DFT results

Q: What does DFT-r2SCAN give for monoclinic Ce4B2N5 in C2/m, monoclinic?
A: The magnetic moment is 0.00 μB/atom.

Task: estimate the DFT-r2SCAN result for cubic GaCrMn2 in Fm-3m, cubic.
Answer: magnetic moment 1.04 μB/atom

Q: What does DFT-r2SCAN give for tetragonal CuPt9Co2 in P4/mmm, tetragonal?
A: The magnetic moment is 0.00 μB/atom.

Q: What does DFT-r2SCAN give for orthorhombic Ni7Co3 in Amm2, orthorhombic?
A: The magnetic moment is 1.08 μB/atom.